Simulation summary

formula & space group & case & method & remark & result \\
\hline
Y5NiPb3 & P63/mcm & neutral Ni vacancy, 36-atom cell & r²SCAN+rVV10 & - & average DOS within approximately ±0.4 eV of the Fermi level 0.636 states/eV per atom \\
BaMn2Ge2 & I4/mmm & K substituting for Ba, 1 in 5 & DFT (PBEsol) & - & energy of substitution 1.5 eV \\
Pd8Se7S & P1 & - & PET-MAD-S 1.6 (machine-learned potential) & - & average volume per atom 20 Å3/atom \\
Ta$_2$Nb$_2$CrN$_5$(1 1 0) surface & I4mm & 6.5 Å film & PBEsol+DMFT & not the ground state & largest screened d-shell local moment in the paramagnetic phase 3.636 Bohr magnetons; largest instantaneous d-electron local moment 3.777 Bohr magnetons \\
Hf$_3$Cu$_2$Zn$_9$ & C2/m & neutral interstitial oxygen atom, 28-atom cell & DFT (PBEsol) & - & average DOS within approximately ±0.4 eV of the Fermi level 0.378 states/eV per atom \\
CuHf$_2$Bi$_3$ & P$\bar{4}$m2 & - & MGGAC & - & average DOS within approximately ±0.4 eV of the Fermi level 0.520 states/eV per atom \\
D019 WIr$_3$(10$\bar{1}$0) surface & - & 9.5 Å film & r2SCAN meta-GGA & - & E$_{surf}$ 3.1 J/m^2 \\
Ti$_2$Sn$_3$Se$_{10}$ & C2/m & 2D slab, 2 layers & rVV10 & - & calculated band gap E$_g$ 0.0 eV \\